{"formula": "amorphous Ga-Zn-O with Ga:Zn = 2:1", "case": "Zn atom (bonded to 3 O; to 4 O without the defect; 2.25 Å from the defect) at an O vacancy (charge 0; the missing O was bonded to 2 Ga and 1 Zn; nearest metals Ga at 1.5 Å, Ga at 1.7 Å, Zn at 2.2 Å, Ga at 3.2 Å and Ga at 3.3 Å)", "xc": "LAK on r²SCAN geometries", "remark": "such values missed their lab check; a learned potential made the glass", "zinc-67 quadrupolar coupling C_Q [MHz]": 46.1}
{"formula": "pristine rhodium (111) substrate", "case": "surface Rh atom (bonded to 9 Rh, and to Si of the adsorbate; 0.1 Å above the adsorbate-free surface's top heavy atom) beside reacted SiH3 (split into SiH (on Rh) and 2 × H (on Rh)), adsorbed at an areal density of 1.01/nm²", "xc": "RPBE ΔSCF on r²SCAN+rVV10 geometries", "remark": "its lab check passed, but had no case like this; other products may be lower", "Rh 3d5/2 core-level binding energy (CLBE, Fermi-level reference, aligned to one measured peak) [eV]": 306.96, "Rh 3d5/2 relative binding energy (substrate line set to zero) [eV]": -0.26}
{"formula": "gaseous triisopropoxooxovanadium (VO(OiPr)3)", "case": "O atom (bonded to C and V; one of 3 alike), free gas-phase molecule", "xc": "r²SCAN+rVV10", "d_O-C [Å]": 1.43, "d_O-V [Å]": 1.77}
{"formula": "gaseous GeCl3(NHMe)", "case": "name: trichloro(methylamino)germane", "xc": "ωB97X-D3(BJ)", "maximum Cl-Ge-N angle [degrees]": 114}